Calculated properties

Cs2RbSnF6 [R-3m]
functional: DFT (r2SCAN)
Cs 5p PDOS per atom integrated over occupied states: 5.9
centroid of the occupied Cs 5p PDOS (E_VBM = 0): -8.05 eV
Rb 4p PDOS per atom integrated over occupied states: 6.0
centroid of the occupied Rb 4p PDOS (E_VBM = 0): -10.37 eV
Sn 5s PDOS per atom integrated over occupied states: 1.2
centroid of the occupied Sn 5s PDOS (E_VBM = 0): -4.71 eV

AgBO2 (silver metaborate) [C2/m]
functional: DFT (r2SCAN)
Ag 4d PDOS per atom integrated over occupied states: 9.8
centroid of the occupied Ag 4d PDOS (E_VBM = 0): -2.42 eV
B 2p PDOS per atom integrated over occupied states: 1.0
centroid of the occupied B 2p PDOS (E_VBM = 0): -6.37 eV
O 2p PDOS per atom integrated over occupied states: 4.9
centroid of the occupied O 2p PDOS (E_VBM = 0): -4.64 eV

La2ScZrPt2 [Ibam]
functional: DFT (r2SCAN)
Zr 4d PDOS per atom integrated over occupied states: 3.0
barycentre of the filled part of the Zr 4d band referenced to the Fermi energy: -2.33 eV
Pt 5d PDOS per atom integrated over occupied states: 8.8
barycentre of the filled part of the Pt 5d band referenced to the Fermi energy: -3.82 eV

YNiNpO6 [P-31c]
functional: r2SCAN+U
Np 5f PDOS per atom integrated over occupied states: 3.5
centroid of the occupied Np 5f PDOS (E_VBM = 0): -2.33 eV
O 2p PDOS per atom integrated over occupied states: 4.7
centroid of the occupied O 2p PDOS (E_VBM = 0): -2.53 eV

CdNiPt2O6 [Cmmm]
functional: r2SCAN+U
Cd 4d PDOS per atom integrated over occupied states: 9.9
centroid of the occupied Cd 4d PDOS (E_VBM = 0): -7.45 eV
Ni 3d PDOS per atom integrated over occupied states: 8.4
centroid of the occupied Ni 3d PDOS (E_VBM = 0): -2.54 eV
Pt 5d PDOS per atom integrated over occupied states: 7.6
centroid of the occupied Pt 5d PDOS (E_VBM = 0): -4.48 eV

C6H10N20O6 [P-1]
functional: r2SCAN+rVV10
N 2p PDOS per atom integrated over occupied states: 3.2
centroid of the occupied N 2p PDOS (E_VBM = 0): -5.56 eV

Cd5(BO3)3F [Cm]
functional: DFT (r2SCAN)
Cd 4d PDOS per atom integrated over occupied states: 9.9
centroid of the occupied Cd 4d PDOS (E_VBM = 0): -6.38 eV
B 2p PDOS per atom integrated over occupied states: 1.0
centroid of the occupied B 2p PDOS (E_VBM = 0): -4.44 eV
O 2p PDOS per atom integrated over occupied states: 5.1
centroid of the occupied O 2p PDOS (E_VBM = 0): -2.83 eV

Sc3Zn3Ga2 [Cmcm]
functional: DFT (r2SCAN)
Sc 3d PDOS per atom integrated over occupied states: 1.9
barycentre of the filled part of the Sc 3d band referenced to the Fermi energy: -1.61 eV
Zn 3d PDOS per atom integrated over occupied states: 9.9
barycentre of the filled part of the Zn 3d band referenced to the Fermi energy: -7.49 eV
Ga 4s PDOS per atom integrated over occupied states: 1.4
barycentre of the filled part of the Ga 4s band referenced to the Fermi energy: -6.82 eV

Sr7Au5 [C2/m]
functional: DFT (r2SCAN)
Au 5d PDOS per atom integrated over occupied states: 9.9
barycentre of the filled part of the Au 5d band referenced to the Fermi energy: -4.70 eV

C14H8Fe2N2O8Se2 [P21]
functional: r2SCAN+rVV10
N 2p PDOS per atom integrated over occupied states: 2.4
centroid of the occupied N 2p PDOS (E_VBM = 0): -6.71 eV
H 1s PDOS per atom integrated over occupied states: 0.7
centroid of the occupied H 1s PDOS (E_VBM = 0): -6.42 eV
Fe 3d PDOS per atom integrated over occupied states: 6.9
centroid of the occupied Fe 3d PDOS (E_VBM = 0): -2.13 eV

PtAg3 [R-3m]
functional: DFT (r2SCAN)
Pt 5d PDOS per atom integrated over occupied states: 9.1
barycentre of the filled part of the Pt 5d band referenced to the Fermi energy: -2.76 eV
Ag 4d PDOS per atom integrated over occupied states: 9.9
barycentre of the filled part of the Ag 4d band referenced to the Fermi energy: -4.76 eV

BaNiGa6 [P4/mmm]
functional: DFT (r2SCAN)
Ga 4p PDOS per atom integrated over occupied states: 2.2
barycentre of the filled part of the Ga 4p band referenced to the Fermi energy: -3.41 eV

PbUTaS6 [P-31c]
functional: r2SCAN+rVV10
Pb 6s PDOS per atom integrated over occupied states: 1.9
centroid of the occupied Pb 6s PDOS (E_VBM = 0): -7.39 eV
Pb 6p PDOS per atom integrated over occupied states: 1.4
U 6d PDOS per atom integrated over occupied states: 2.6
U 5f PDOS per atom integrated over occupied states: 2.8
centroid of the occupied U 5f PDOS (E_VBM = 0): -1.32 eV

Sr2TeS [P63/mmc]
functional: r2SCAN+rVV10
Te 5s PDOS per atom integrated over occupied states: 1.8
centroid of the occupied Te 5s PDOS (E_VBM = 0): -9.75 eV
Te 5p PDOS per atom integrated over occupied states: 5.4
centroid of the occupied Te 5p PDOS (E_VBM = 0): -1.31 eV
S 3p PDOS per atom integrated over occupied states: 5.4
centroid of the occupied S 3p PDOS (E_VBM = 0): -2.28 eV

KRu(PO4)2 [P-1]
functional: DFT (r2SCAN)
K 3p PDOS per atom integrated over occupied states: 6.0
centroid of the occupied K 3p PDOS (E_VBM = 0): -10.70 eV
Ru 4d PDOS per atom integrated over occupied states: 5.6
centroid of the occupied Ru 4d PDOS (E_VBM = 0): -4.29 eV
P 3p PDOS per atom integrated over occupied states: 1.1
centroid of the occupied P 3p PDOS (E_VBM = 0): -5.19 eV

C16H14Ag2CuN6 [C2/c]
functional: r2SCAN+rVV10
N 2p PDOS per atom integrated over occupied states: 3.7
centroid of the occupied N 2p PDOS (E_VBM = 0): -4.19 eV
H 1s PDOS per atom integrated over occupied states: 0.7
centroid of the occupied H 1s PDOS (E_VBM = 0): -5.78 eV

ZrRhCuGa [F-43m]
functional: DFT (r2SCAN)
Zr 4d PDOS per atom integrated over occupied states: 3.1
barycentre of the filled part of the Zr 4d band referenced to the Fermi energy: -2.74 eV
Rh 4d PDOS per atom integrated over occupied states: 8.3
barycentre of the filled part of the Rh 4d band referenced to the Fermi energy: -2.76 eV
Cu 3d PDOS per atom integrated over occupied states: 9.7
barycentre of the filled part of the Cu 3d band referenced to the Fermi energy: -3.45 eV

La2RhAs2 [P63/mmc]
functional: r2SCAN+rVV10
La 5d PDOS per atom integrated over occupied states: 1.9
La 4f PDOS per atom integrated over occupied states: 0.2
barycentre of the filled part of the La 4f band referenced to the Fermi energy: -1.31 eV
Rh 4d PDOS per atom integrated over occupied states: 8.4
barycentre of the filled part of the Rh 4d band referenced to the Fermi energy: -1.96 eV
As 4s PDOS per atom integrated over occupied states: 1.5

Zr2NbGa2 [P4/mbm]
functional: DFT (r2SCAN)
Ga 4p PDOS per atom integrated over occupied states: 2.4
barycentre of the filled part of the Ga 4p band referenced to the Fermi energy: -2.10 eV

Ba6S5 [C2/m]
functional: r2SCAN+rVV10
Ba 5p PDOS per atom integrated over occupied states: 6.0
barycentre of the filled part of the Ba 5p band referenced to the Fermi energy: -14.52 eV
S 3p PDOS per atom integrated over occupied states: 5.5
barycentre of the filled part of the S 3p band referenced to the Fermi energy: -3.76 eV

NiAlTe [R3m]
functional: r2SCAN+rVV10
Ni 3d PDOS per atom integrated over occupied states: 9.0
barycentre of the filled part of the Ni 3d band referenced to the Fermi energy: -2.59 eV
Al 3p PDOS per atom integrated over occupied states: 2.2
Te 5s PDOS per atom integrated over occupied states: 1.8
barycentre of the filled part of the Te 5s band referenced to the Fermi energy: -11.88 eV
Te 5p PDOS per atom integrated over occupied states: 4.2

Cu3Au-type TiIr3
functional: DFT (r2SCAN)
Ti 3d PDOS per atom integrated over occupied states: 2.9
barycentre of the filled part of the Ti 3d band referenced to the Fermi energy: -2.59 eV
Ir 5d PDOS per atom integrated over occupied states: 7.9
barycentre of the filled part of the Ir 5d band referenced to the Fermi energy: -3.31 eV

Cr3FePd12 [P4/mmm]
functional: DFT (r2SCAN)
Cr 3d PDOS per atom integrated over occupied states: 4.8
barycentre of the filled part of the Cr 3d band referenced to the Fermi energy: -1.80 eV
Fe 3d PDOS per atom integrated over occupied states: 6.3
barycentre of the filled part of the Fe 3d band referenced to the Fermi energy: -4.04 eV
Pd 4d PDOS per atom integrated over occupied states: 9.3
barycentre of the filled part of the Pd 4d band referenced to the Fermi energy: -2.83 eV

WCrMnGa [F-43m]
functional: DFT (r2SCAN)
Ga 4s PDOS per atom integrated over occupied states: 1.1
barycentre of the filled part of the Ga 4s band referenced to the Fermi energy: -8.20 eV
Ga 4p PDOS per atom integrated over occupied states: 2.6
barycentre of the filled part of the Ga 4p band referenced to the Fermi energy: -4.12 eV

Mg3InSn [P21/m]
functional: DFT (r2SCAN)
Sn 5p PDOS per atom integrated over occupied states: 3.3
barycentre of the filled part of the Sn 5p band referenced to the Fermi energy: -2.88 eV

MnNi4Pt [Cmmm]
functional: DFT (r2SCAN)
Mn 3d PDOS per atom integrated over occupied states: 5.6
barycentre of the filled part of the Mn 3d band referenced to the Fermi energy: -2.75 eV
Ni 3d PDOS per atom integrated over occupied states: 8.8
barycentre of the filled part of the Ni 3d band referenced to the Fermi energy: -2.11 eV
Pt 5d PDOS per atom integrated over occupied states: 9.1
barycentre of the filled part of the Pt 5d band referenced to the Fermi energy: -3.97 eV

CuAgZn6 [P4/mmm]
functional: DFT (r2SCAN)
Cu 3d PDOS per atom integrated over occupied states: 9.8
barycentre of the filled part of the Cu 3d band referenced to the Fermi energy: -3.80 eV
Ag 4d PDOS per atom integrated over occupied states: 9.8
barycentre of the filled part of the Ag 4d band referenced to the Fermi energy: -5.74 eV
Zn 3d PDOS per atom integrated over occupied states: 10
barycentre of the filled part of the Zn 3d band referenced to the Fermi energy: -8.15 eV

NdAg2Ge2 [I4/mmm]
functional: DFT (r2SCAN)
Nd 5d PDOS per atom integrated over occupied states: 2.2
barycentre of the filled part of the Nd 5d band referenced to the Fermi energy: -2.52 eV
Ag 4d PDOS per atom integrated over occupied states: 9.8
barycentre of the filled part of the Ag 4d band referenced to the Fermi energy: -5.43 eV
Ge 4s PDOS per atom integrated over occupied states: 1.4
barycentre of the filled part of the Ge 4s band referenced to the Fermi energy: -9.15 eV

KYCrCl6 [C2/c]
functional: r2SCAN+U+rVV10
K 3p PDOS per atom integrated over occupied states: 6.0
centroid of the occupied K 3p PDOS (E_VBM = 0): -13.29 eV
Y 4d PDOS per atom integrated over occupied states: 1.6
Cr 3d PDOS per atom integrated over occupied states: 4.6
centroid of the occupied Cr 3d PDOS (E_VBM = 0): -1.98 eV
Cl 3p PDOS per atom integrated over occupied states: 5.5

C3H12BN [P21/c]
functional: r2SCAN+rVV10
C 2p PDOS per atom integrated over occupied states: 3.1
centroid of the occupied C 2p PDOS (E_VBM = 0): -3.39 eV
H 1s PDOS per atom integrated over occupied states: 0.8
centroid of the occupied H 1s PDOS (E_VBM = 0): -3.34 eV
B 2p PDOS per atom integrated over occupied states: 2.5
centroid of the occupied B 2p PDOS (E_VBM = 0): -0.87 eV

ScFe2Ge2 [Pbcm]
functional: DFT (r2SCAN)
Ge 4p PDOS per atom integrated over occupied states: 3.1
centroid of the occupied Ge 4p PDOS (E_VBM = 0): -3.86 eV

6H-BaTcO3 [P6_3/mmc]
functional: DFT (r2SCAN)
Ba 5p PDOS per atom integrated over occupied states: 5.9
centroid of the occupied Ba 5p PDOS (E_VBM = 0): -12.06 eV
Tc 4d PDOS per atom integrated over occupied states: 4.8
centroid of the occupied Tc 4d PDOS (E_VBM = 0): -3.70 eV
O 2p PDOS per atom integrated over occupied states: 5.0
centroid of the occupied O 2p PDOS (E_VBM = 0): -3.92 eV